| compound | system | theory | remark | result |
|---|---|---|---|---|
| Sb_Mo in MoSi2(112) (tetragonal, Si-terminated, site depth 5.0 Å) | - | RPBE on rescaled rev-vdW-DF2 geometries | the same calculation in rev-vdW-DF2 missed its lab check on pure metals | formation energy of substitutional Sb at the Mo site relative to SbH3(g) − 3/2 H2(g) and Mo(s) 4.53 eV |
| single W-for-Mo substitution 0.6 Å under the terminating Si plane of Mo3Si(110) | - | rev-vdW-DF2 | this method missed its lab check on pure metals | reaction energy ΔE for host + W(s) → W-substituted host + Mo(s) 0.39 eV; E_seg (vs. equivalent site 4.1 Å deep, negative when this site is preferred) 0.04 eV |
| Rh_Ta in a-Ta36Si14N50 | mean value over the sites sampled | PBEsol on r2SCAN geometries | not checked against measurements; a learned potential made the glass; only 1 site gave a value | substitution energy with bulk Rh and bulk Ta as reference states 1.20 eV |
| substitutional Cu at a top-layer Al site of the Al-terminated Al3Ta(110) surface | - | RPBE on rescaled rev-vdW-DF2 geometries | the same calculation in rev-vdW-DF2 missed its lab check on pure metals | reaction energy ΔE for host + Cu(s) → Cu-substituted host + Al(s) 0.40 eV; E_seg (vs. equivalent site 5.3 Å deep, negative when this site is preferred) -0.07 eV |
| single I_Si defect 0.4 Å beneath the Si-terminated ZrSi2(021) surface | axes c < a < b, I relaxes off the site | rev-vdW-DF2 | this method missed its lab check on pure metals | ΔE for host + HI(g) → host with I replacing one Si + ½ H2(g) + Si(s) -1.69 eV; E_seg (vs. equivalent site 5.3 Å deep, negative when this site is preferred) -3.57 eV |
| Y on Ta's site in amorphous Ta2N | mean over sites | RPBE on r2SCAN geometries | not checked against measurements; a learned potential made the glass | substitution energy with bulk Y and bulk Ta as reference states 0.26 eV |
| C_Al in CoAl(110) (top surface layer, Al/Co-terminated) | C moves off-site on relaxation | rev-vdW-DF2 | this method missed its lab check on pure metals; a host atom moved far off its site | substitution energy of C for Al (C referenced to gas-phase CH4 minus 2 H2, Al to solid Al) 3.88 eV; E_seg (vs. equivalent site 4.1 Å deep, negative when this site is preferred) -0.94 eV |
| single Ni-on-Al antisite defect 2.1 Å under the NiAl(110) surface with Al/Ni termination | - | rev-vdW-DF2 | this method missed its lab check on pure metals | substitutional defect formation energy E_f (μ_Ni from ferromagnetic bulk Ni, μ_Al from bulk Al) 1.16 eV; E_seg (vs. equivalent site 4.2 Å deep, negative when this site is preferred) 0.08 eV |
| substitutional Ge at the Ru site 4.2 Å below the Al/Ru-terminated RuAl(110) surface | - | r2SCAN+rVV10 on rescaled rev-vdW-DF2 geometries | the same calculation in rev-vdW-DF2 missed its lab check on pure metals; the slab may have a lower magnetic state | reaction energy ΔE for host + Ge(s) → Ge-substituted host + Ru(s) 0.96 eV |
| single iodine atom substituted into the platinum lattice 2.3 Å beneath the (111) face | - | rev-vdW-DF2 | this method missed its lab check on pure metals | ΔE for host + HI(g) → host with I replacing one Pt + ½ H2(g) + Pt(s) 1.42 eV; E_seg (vs. equivalent site 4.6 Å deep, negative when this site is preferred) -0.54 eV |
| single nitrogen atom substituted into the copper lattice 3.6 Å beneath the (100) face | N moves off-site on relaxation | rev-vdW-DF2 | this method missed its lab check on pure metals | formation energy of substitutional N at the Cu site relative to NH3(g) − 3/2 H2(g) and Cu(s) 3.46 eV; E_seg (vs. equivalent site 5.4 Å deep, negative when this site is preferred) -0.01 eV |
| Si-terminated MnP-type RhSi(011) with one Si atom replaced by As at a depth of 4.2 Å | lattice parameters b < a < c | rev-vdW-DF2 | this method missed its lab check on pure metals | formation energy of substitutional As at the Si site relative to AsH3(g) − 3/2 H2(g) and Si(s) -0.10 eV |